DFT results

* a free-standing (100) film of 6 cation layers cut from polar orthorhombic (Pca21) HfO2, polar axis c, 1×2 cell, bare, doped with 2 Nd for Hf and 1 O vacancy per 51 Å² cell, dopants in the outermost cation layer: one-shot HSE06 on r²SCAN+rVV10 orbitals and geometries (remark: not checked against measurements; the doped film is only metastable; includes a lasting rearrangement of the host) solution energy of Nd taking up hexagonal Nd2O3 and giving off monoclinic HfO2 -0.154 eV per Nd
* isolated slab with 6 metal-atom layers built from bulk P21/c Hf0.5Zr0.5O2 in the (001) orientation, Hf and Zr planes in alternation, 2×1 cell, bare slab, 2 Nd substituted for Hf and 1 O vacancy per 53 Å² cell, dopants in the surface cation layer of the pre-doping lower-vacuum-level face: one-shot HSE06 on r²SCAN+rVV10 orbitals and geometries (remark: not checked against measurements; includes a lasting rearrangement of the host) solution energy of Nd taking up hexagonal Nd2O3 and giving off monoclinic HfO2 -0.500 eV per Nd